DFT results

When rock-salt SnP in Fm-3m (+4.5% uniaxial strain along [001]) is calculated with PBE+D3(BJ) (remark: without LO-TO splitting), the highest-frequency Γ mode without LO–TO splitting is 163 cm⁻¹.

When orthorhombic Sn2BiNbO6 in Pmm2 is calculated with HSE06@PBE, the calculated direct band gap is 2.656 eV.

We ran HSE06@PBE on a freestanding sheet of GaS (biaxially strained in plane by -1.5%) and found that its calculated direct band gap is 4.088 eV.

We ran LDA on hexagonal BaAu2 in P6/mmm (remark: doubtful) and found that its N(E) within ~0.2 eV of E_F is 0.327 states/eV per atom.